At the DFT-r2SCAN level, AlGaScN3 (P6_3mc) shows an a-axis lattice constant of 3.257 Å and a lattice constant c of 15.74 Å.
According to DFT-HSE06, Sn substituting for Be in zinc-blende BeSe (F-43m) (1 in 16) has an a-axis lattice constant of 5.245 Å, a mean dopant–neighbour distance over the 4 closest atoms of 2.746 Å and a change in average atomic volume of 6.013 %.
According to DFT-r2SCAN, Cu3PdLa3 (C2) has an a-axis lattice constant of 5.877 Å, a b-axis lattice constant of 19.43 Å and a lattice constant c of 3.930 Å.
At the r²SCAN+D3(BJ) level, Bi substituting for Nb (site 2 of 2) in NbSe2 (P63/mmc) (1 in 12) shows an a-axis lattice constant of 3.527 Å, a lattice constant c of 25.05 Å, a mean dopant–neighbour distance over the 6 closest atoms of 2.869 Å and a change in average atomic volume of 3.530 %.
At the DFT-r2SCAN level, a substitutional fluorine impurity at the oxygen site (next to 2 Ti) in Ti2ScSr3O9 (P-3m1) (1 in 18) shows an a-axis lattice constant of 5.612 Å, a lattice constant c of 6.899 Å, a mean dopant–neighbour distance over the 2 closest atoms of 2.171 Å and a change in average atomic volume of 0.304 %.
At the DFT-r2SCAN level, a substitutional rubidium impurity at the barium site in CuCaBaO3 (P-1) (1 in 6) shows an a-axis lattice constant of 3.888 Å, a b-axis lattice constant of 6.744 Å, a lattice constant c of 7.211 Å, a mean dopant–neighbour distance over the 7 closest atoms of 2.827 Å and a change in average atomic volume of -0.257 %.
According to DFT-r2SCAN, a substitutional iron impurity at the germanium site in scheelite-type zirconium germanate (1 in 8) has an a-axis lattice constant of 4.884 Å, a lattice constant c of 10.57 Å, a mean dopant–neighbour distance over the 4 closest atoms of 1.794 Å and a change in average atomic volume of 0.277 %.
According to HSE06+D3, Zr2S3Se (Pmn2_1) has an a-axis lattice constant of 3.689 Å, a b-axis lattice constant of 6.389 Å, a lattice constant c of 12.36 Å, a ρ of 4.076 g cm⁻³, an average distance from each atom to its closest neighbor of 2.572 Å and a mean spacing of neighbouring layers of 6.181 Å.
According to DFT-r2SCAN, a substitutional iodine impurity at the tellurium site (next to 1 Hg and 3 Zn) in Zn3HgSeTe3 (P3m1) (1 in 12) has an a-axis lattice constant of 4.338 Å, a lattice constant c of 14.43 Å, a mean dopant–neighbour distance over the 4 closest atoms of 3.038 Å and a change in average atomic volume of 2.364 %.
According to DFT-PBEsol, a substitutional silver impurity at the platinum site (next to 8 Ni and 4 Pt) in Ni3Pd2Pt2Fe3 (P4mm) (25% Ag) has an a-axis lattice constant of 2.654 Å, a lattice constant c of 17.99 Å, a mean dopant–neighbour distance over the 12 closest atoms of 2.649 Å and a change in average atomic volume of 0.492 %.
At the DFT-r2SCAN level, AlInZr2 (P4/mmm) shows an a-axis lattice constant of 3.072 Å, a lattice constant c of 8.723 Å, a ρ of 6.540 g cm⁻³, an average distance from each atom to its closest neighbor of 2.989 Å and a mean bond length at the Al site for 12-fold coordination of 2.998 Å.
According to DFT-HSE06, a substitutional ruthenium impurity at the tantalum site in β-lithium orthotantalate (1 in 4) has an a-axis lattice constant of 8.431 Å, a b-axis lattice constant of 8.435 Å, a lattice constant c of 9.276 Å, a mean dopant–neighbour distance over the 6 closest atoms of 1.955 Å and a change in average atomic volume of -1.337 %.